Computed values

crystal; space group; case; method; remark; result
Hf₂SrBa₃Se₄S₄; P1; -; GGA-PBEsol; -; static εr 10.8
Hg₂MgTe₃; Imm2; -; mBJ; -; hole effective mass (harmonic mean over directions) 0.228 m0
InCuPtSc; F-43m; -; GGA-PBEsol; -; enthalpy of formation -0.66 eV per atom
SiSTe; P2₁/c; -; r²SCAN+D3(BJ); -; V/N 29.1 Å^3/atom
half-Heusler PtMgSb; F-43m; biaxially strained by +1% in the (110) plane; GGA-PBEsol; without LO-TO splitting; highest-frequency Γ mode without LO–TO splitting 239 cm^-1
InAlB2N4; Pm; -; r²SCAN; -; CBM effective mass 0.37 m0
PtPd₅; P4/mmm; -; GGA-PBEsol; -; "DOS within ~0.2 eV of EF 2.106 states/eV per atom; Hill shear modulus 56.37 GPa; Young's modulus (Voigt–Reuss–Hill average) 155.7 GPa; stiffness matrix element C11 308.6 GPa; stiffness matrix element C12 152.1 GPa; stiffness matrix element C13 197.1 GPa"
WSnCu₆Se₄S₄; Imm2; -; r²SCAN; -; "mass density 5.555 g cm⁻³; average distance from each atom to its closest neighbor 2.329 Å; lattice constant a 7.786 Å; b lattice parameter 7.843 Å; c-axis length 11.04 Å; avg. distance from Se to its 4 NNs 2.440 Å"